Simulation summary

c-indium sesquioxide, Ga(In), charge +1, spin 1/2, on the In site with 6 O at a mean 2.18 Å, about C1 symmetry, nucleus: In with 6 O at 2.11 to 2.34 Å, 2.34 Å from the atom with the most spin by DD-PBE0 on HSE06 geometries (remark: the isotropic part lacks core polarization) → indium-115 isotropic HFC constant -37.2 MHz, axial component of the ¹¹⁵In hyperfine tensor, (A∥ − a_iso)/2 -1.99 MHz